Computed values

Within r²SCAN molecular dynamics, a knocked-on gallium atom in GaP (gallium(III) phosphide) (space group F-43m, #216) (PKA bonded to 4 P, 144-atom supercell, 0 K, recoil along [1 1 0.17], 28° from the direction to a bonded neighbor, impact parameter 0.5 Å relative to the Ga atom 3.8 Å ahead) is found to have a highest kinetic energy reached by any atom except the primary knock-on atom after a recoil of 6.91 eV of 2.2 eV, a highest kinetic energy reached by any atom except the primary knock-on atom after a recoil of 8.29 eV of 2.7 eV, a highest kinetic energy reached by any atom except the primary knock-on atom after a recoil of 9.95 eV of 3.2 eV, a highest kinetic energy reached by any atom except the primary knock-on atom after a recoil of 11.9 eV of 3.8 eV, a highest kinetic energy reached by any atom except the primary knock-on atom after a recoil of 14.3 eV of 4.6 eV and a highest kinetic energy reached by any atom except the primary knock-on atom after a recoil of 17.2 eV of 5.5 eV.
the Ge_2O≡Ge• dangling bond with added SH, near the HfO<sub>2</sub>/Ge(001) interface (0.3 Å deep in Ge, interface 2, bottom Ge(001)/HfO<sub>2</sub> interface) was studied in HSE06 hybrid DFT (remark: one site in one model; one charge is only metastable; a lower structure may be missing; a nearby site is lower; a lower state of another sort isn't counted; this method missed its lab check), where its (+1/0) charge transition level above the Ge VBM equals -0.48 eV.
Sr adatom on free-standing 1H-MoSe<sub>2</sub> monolayer with a MoSe_3 vacancy cut from the upper face, one Mo removed with three of its Se neighbours was studied in RPBE on r²SCAN+rVV10 geometries (remark: not checked against measurements; leaving the opening costs more), where its top-to-bottom penetration barrier (E<sub>b</sub>) from the as-landed adsorbed state equals 1.26 eV, its bottom-to-top penetration barrier (E<sub>b</sub>) from the as-landed adsorbed state equals 1.13 eV and its penetration barrier through the sheet from the most stable site equals 1.48 eV.
an excess Mg atom in non-crystalline Ta<sub>3</sub>N<sub>5</sub> (in charge state +2, mean value across supercells) was studied in r2SCAN meta-GGA (remark: a learned potential made the glass), where its Q<sub>Bader</sub>(Mg) at the saddle point of the migration path equals 1.71 e, its net spin moment at the transition state of migration equals 0.0 μB, its distance between Mg and the closest neighboring atom in the activated state of migration equals 1.92 Å and its network deformation energy of the glass in the activated state of the diffusion hop equals 2.26 eV.
breaking of the Si-B bond in SiF<sub>3</sub>-BH<sub>3</sub>⁻ by HF<sub>2</sub>⁻ in aqueous solution, with the anion as a cluster model of boron-doped silicon (3 extra explicit H2O, [etchant] = 1 M, associative pathway) was studied in ωB97M-V/C-PCM//B3LYP-D4 (remark: this method missed its lab check; the change with temperature is unreliable; continuum solvation is poor at so high a charge), where its log10 k (Eyring, per bond, k in s⁻¹, 80 °C, 1 M etchant) equals -6.0.
Within r²SCAN+rVV10, the reaction HBr(g) → Br(surface) + 1/2 H2(g) on initially bare CoSi2(111), ending in a Si-Co-Si trilayer, after adsorbing 12.8 Br per nm² (1.10 nm² cell) (remark: not checked against measurements; a rebuilt layer, which a real surface needn't reach) is found to have a ΔE<sub>r</sub> averaged over coverage from 0 to this value of -0.96 eV.
Within r²SCAN+rVV10, the reaction N-H* + TiF4 → N-TiF3* + HF (first ligand exchange) on TiN(111) with a full monolayer of NH in the next-layer N positions (surface supercell of 0.93 nm²) (remark: this method missed its lab check on barriers; a higher saddle may lie on the way; the saddle covers only a later part of the step) is found to have an activation barrier from the start of the path of 0.66 eV, a ΔE<sub>TS</sub> with reactants at infinite separation as reference of -0.66 eV and an effective energy barrier including the desorption step (largest climb from any state to any later state) of 0.96 eV.
Within r²SCAN molecular dynamics, the recoil ejection of SiCl from the surface of Si<sub>0.5</sub>Ge<sub>0.5</sub>(100) (2×1), H-capped on every dimer atom, with 4.9 nm⁻² of the H exchanged for Cl (individual trajectory after a 7.965 eV surface-normal kick toward the vacuum on SiCl as a whole, linked to the slab by 3 Si–Ge bonds, its Si located 2.03 Å below the uppermost atom, 1.22 nm² cell at 0 K) is found to have a ΔE<sub>pot</sub> at 12.22 fs of 1.08 eV, a ΔE<sub>pot</sub> at 23.82 fs of 2.71 eV, a ΔE<sub>pot</sub> at 36.7 fs of 4.13 eV, a ΔE<sub>pot</sub> at 54.3 fs of 4.94 eV, a ΔE<sub>pot</sub> at 74.1 fs of 4.96 eV and a ΔE<sub>pot</sub> at 96.1 fs of 5.41 eV.
Within ωB97X-D3(BJ), the gas-phase insertion pathway from SiH<sub>2</sub>I<sub>2</sub> + SiHCl to SiH<sub>2</sub>ISiHClI is found to have an internuclear separation of the reacting Si–I bond in the first reactant of 2.41 Å, a Mayer bond order in reactant 1 of the Si–I bond involved in the reaction of 1.18 and a Si partial charge in the first reactant (Hirshfeld scheme) of 0.24 e.
The reaction Pd* + 2 Cl* + 2 THF(g) → Pd vacancy + PdCl2(THF)2(g) at a top Pd atom (originally bonded to 4 Cl) on alpha-PdCl<sub>2</sub>(110) (cell area 1.55 nm²) was studied in HSE06-D3(BJ)//r²SCAN+rVV10 (remark: not checked against measurements), where its overall reaction energy per atom removed equals 3.19 eV.
Within r2SCAN meta-GGA, an In atom (bonded to 6 O; 3.77 Å from the defect) at an O vacancy holding one H (charge +1; as H on metal; the missing O was bonded to 1 In, 1 Ga and 1 Zn; nearest metals Ga at 1.8 Å, In at 2.1 Å, Zn at 2.3 Å, Ga at 3.1 Å and In at 3.7 Å) in amorphous indium gallium zinc oxide with an atomic ratio of In:Ga:Zn = 3:2:1 (remark: such values missed their lab check, which had only other elements; a learned potential made the glass) is found to have a ¹¹⁵In quadrupolar coupling constant C_Q of -101 MHz and an EFG tensor asymmetry of 0.41.
w-ZnO:Cd with Cd at 8.33% of cation sites ((0001)-oriented film at -2% biaxial strain, single Zn<sub>44</sub>Cd<sub>4</sub>O<sub>48</sub> special quasirandom structure) was studied in r²SCAN+rVV10 (remark: not checked against measurements), where its ε<sub>11</sub>^S (static, ⊥ c) equals 8.81 and its static dielectric constant along c at fixed strain equals 9.46.
The reaction O-H* + ZrI4 → O-ZrI3* + HI (first ligand exchange) on α-Al<sub>2</sub>O<sub>3</sub>(0001) hydroxylated to 15.3 bridging OH/nm² (simulation cell of area 1.37 nm²) was studied in r²SCAN+rVV10 (remark: charges from the smooth valence density), where its transition-state Bader charge of the reacting oxygen atom equals -1.39 e, its transition-state Bader charge of the reacting hydrogen atom equals 0.22 e, its transition-state Bader charge of the reacting zirconium atom equals 2.33 e and its transition-state Bader charge of the reacting iodine atom equals -0.27 e.
the reaction Rh(EtCp)(CO)2* + O* → Rh(cyclo[C(CHCH3)CHCHCHCH])(CO)2* + OH* on Rh(111) precovered with 7.6 O per nm² (A = 1.57 nm²) was studied in harmonic transition-state theory on optB88-vdW//rev-vdW-DF2 (remark: the same calculation in rev-vdW-DF2 missed its lab check on clean surfaces' barriers; the layer rearranges into a higher form than its reference, and a lower one may exist; the layer has a lower arrangement that the search missed; the search may have missed a lower arrangement of the layer; may be too fast, as any rise to the separated fragments isn't counted), where its base-10 logarithm of the per-site forward rate constant in s⁻¹ at 200 °C and unit coverages equals 6.7, its base-10 logarithm of the per-site forward rate constant in s⁻¹ at 300 °C and unit coverages equals 7.7 and its base-10 logarithm of the per-site forward rate constant in s⁻¹ at 400 °C and unit coverages equals 8.5.
Within ωB97X-D3(BJ), the bimolecular oxidative-addition reaction between Co(CO)<sub>3</sub>(g) and CH<sub>3</sub>OH(g) producing CoH(CH<sub>3</sub>O)(CO)<sub>3</sub>(g) (remark: the path may end in a higher isomer of the product) is found to have a molar reaction entropy Δ<sub>r</sub>S at T = 298 K and p = 1 bar of -145.8 J/(mol K) and a zero-point vibrational energy contribution to the heat of reaction of -5.5 kJ/mol.
Within HSE06 hybrid DFT, V<sub>B</sub>–Be<sub>B</sub> in h-boron nitride (space group P6<sub>3</sub>/mmc, #194) (at the measured lattice, charge -1, spin 1/2, about C1 symmetry, nucleus: N with 3 B at 1.43 to 1.45 Å, 2.36 Å from the atom with the most spin) is found to have a ¹⁴N principal hyperfine coupling constant (smallest in magnitude) of 11.3 MHz, a principal component of A(¹⁴N) with the second-largest magnitude of 11.4 MHz, a largest-magnitude principal component of the nitrogen-14 hyperfine interaction of 19.6 MHz and a core-polarization contribution to the ¹⁴N isotropic hyperfine coupling constant of -2.29 MHz.